Simulation summary

| Formula | Symmetry | System | Functional | Result |
|---|---|---|---|---|
| Ce1 Ni1 Rb1 S3 | Cmcm | - | r²SCAN+rVV10 | energy separation to the next valence band of the same spin 0.00 eV |
| Li2 Ni2 O6 Pt1 | C2/m | - | r²SCAN+U | atomic volume 9.8 A^3/atom |
| Cu1 Mn1 Se2 Te1 Tl1 | P2₁/m | - | r2SCAN meta-GGA | Se 4p-band center vs. EF (occupied states) -3.21 eV |
| Fe3 H3 O11 P2 | Pbcn | - | r²SCAN+U | energy separation to the next valence band of the same spin 0.00 eV |
| C₆H₈O₄ | P1̄ | - | r²SCAN+rVV10 | stiffness matrix element C45 -2.6 GPa; stiffness matrix element C46 0.7 GPa; stiffness matrix element C56 -1.7 GPa |
| Ga3 Hf2 Zr3 | P6₃/mcm | - | r2SCAN meta-GGA | average net Bader charge per Hf atom 1.04 e; average net Bader charge per Zr atom 1.12 e; average net Bader charge per Ga atom -1.81 e |
| Au1 Cu1 La2 | P2₁/m | - | r2SCAN meta-GGA | Vzz(Cu) 3.89 ×10²¹ V/m²; asymmetry parameter of the electric field gradient at Cu 0.05; unsigned quadrupole coupling constant (QCC) of Cu 20.7 MHz; highest nuclear quadrupole resonance frequency of copper 10.3 MHz |
| Co1 Ir6 Rh1 | P4/mmm | - | r²SCAN+SOC | MCA constant 0.40 MJ/m³; MCA energy 0.27 meV per magnetic atom |
| Pd1 Rh2 Te4 | C2/m | - | r2SCAN meta-GGA | shear modulus G 30.7 GPa; modulus of elasticity in tension 81.6 GPa; Poisson's ratio (μ) 0.33; density 8.49 g/cc; bulk modulus B 77.3 GPa; universal elastic anisotropy index 0.25 |
| As1 Ru5 V2 | Pbam | 99Ru Mössbauer spectrum | r2SCAN meta-GGA | site-averaged isomer shift δIS (rel. to Ru metal) -0.15 mm/s |
| Pb3Ga2Cl8 | C2/m | - | r²SCAN+rVV10 | formation enthalpy -1.16 eV/atom |
| LaZnSi | P63/mmc | - | r2SCAN meta-GGA | formation enthalpy -0.73 eV/atom |
| Ge13 Ir4 Tm3 | Pm3̄n | - | r2SCAN meta-GGA | nearest-neighbour bond length d(Ir–Ge) 2.48 angstrom; distance between nearest germanium atoms 2.57 angstrom; nearest-neighbour bond length d(Tm–Ge) 3.10 angstrom |
| Fe1 Ge1 Ir1 O6 | P3̄1c | - | r²SCAN+U | formation enthalpy -1.39 eV/atom |
| TiTa(PO4)3 | R3c | - | r2SCAN meta-GGA | atomic volume 13.9 A^3/atom |
| Ba7Sb4O | C2/m | - | r²SCAN+rVV10 | Vzz(O) -4.03 ×10²¹ V/m²; asymmetry parameter of the electric field gradient at O 0.29; unsigned quadrupole coupling constant (QCC) of O 2.50 MHz; highest nuclear quadrupole resonance frequency of oxygen 0.737 MHz |
| C12H10Br4 | P-1 | - | r²SCAN+rVV10 | conduction-band effective mass at 26° from [111̄] 2.4 m_0; conduction-band effective mass at 8° from [111] 6.9 m_0; conduction-band effective mass at 7° from [11̄0] 17 m_0 |
| Ge2 Ta2 Y1 | I4/mmm | - | r2SCAN meta-GGA | atomic volume 19.4 A^3/atom |
| As1 La1 Ni1 Rh1 Sb1 | P4/nmm | - | r2SCAN meta-GGA | average net Bader charge per La atom 1.57 e; average net Bader charge per Ni atom -0.20 e; average net Bader charge per Rh atom -0.65 e; average net Bader charge per Sb atom -0.15 e; average net Bader charge per As atom -0.58 e |
| CrHfNbO6 | P42nm | - | r²SCAN+U | O 2p PDOS per atom integrated over occupied states 4.9; VBM-referenced center of mass of the occupied O 2p partial DOS -3.12 eV |
| O9 Sr3 Ti2 V1 | C2/m | - | HSE06 hybrid DFT | magnitude of the largest V magnetic moment within atomic spheres 0.76 μ_B |
| La3Mg9Ag2 | Immm | - | r2SCAN meta-GGA | absorption cross section per unit volume of a small sphere in water from 400 to 700 nm 23 μm²/μm³; absorption cross section per unit volume of a small sphere in water from 700 to 1350 nm 4.7 μm²/μm³ |
| Cl6 Li1 Pu1 Sn1 | P3̄1c | - | r²SCAN+rVV10 | total magnetic moment per atom 0.56 Bohr magnetons per atom |
| Au3 Pt1 Ti8 | P4/mmm | - | r2SCAN meta-GGA | average net Bader charge per Pt atom -1.74 e; average net Bader charge per Au atom -1.40 e |
| Ag2 Cr3 S8 Sb1 | R3̄m | - | r2SCAN meta-GGA | avg. Bader vol. (Ag) 21.2 Å3; avg. Bader vol. (Cr) 9.9 Å3; avg. Bader vol. (Sb) 15.8 Å3; avg. Bader vol. (S) 23.3 Å3 |
| Fe13 Pt3 | Amm2 | - | r2SCAN meta-GGA | average net Bader charge per Fe atom 0.23 e; average net Bader charge per Pt atom -0.99 e |
| Cu1 S3 Sr1 Zr1 | Cmcm | - | r2SCAN meta-GGA | m(Zr) 0.24 μ_B |
| Cl4 In2 Sr1 | C2/m | - | r2SCAN meta-GGA | r2SCAN gap without SOC 2.87 eV |
| Co1 Mg1 O6 Sr3 | C2/c | - | r²SCAN+U | energy separation between the spin-up and spin-down valence band maxima 0.13 eV; conduction band edge splitting ΔEc between spin channels 0.27 eV |
| O4 Sn1 Zr1 | I4₁/a | - | r2SCAN meta-GGA | hole effective mass in the ab plane 5.4 m_0; hole effective mass along the c axis 1.7 m_0 |
| B2 Fe1 Ti2 | P4/mbm | - | r2SCAN meta-GGA | plasma frequency 2.62 eV; rms Fermi velocity ⟨v_F²⟩^(1/2) 2.65 ×10⁵ m/s; electrical resistivity times electron MFP 21.6 ×10⁻¹⁶ Ω m²; lowest free-carrier plasma energy 1.75 eV; ħω_p (max) 3.80 eV; ρ × λ (best axis) 11.9 ×10⁻¹⁶ Ω m² |
| Hf2NbC2 | C2/c | - | r2SCAN meta-GGA | avg. Bader vol. (Hf) 14.7 Å3; avg. Bader vol. (Nb) 15.6 Å3; avg. Bader vol. (C) 13.4 Å3 |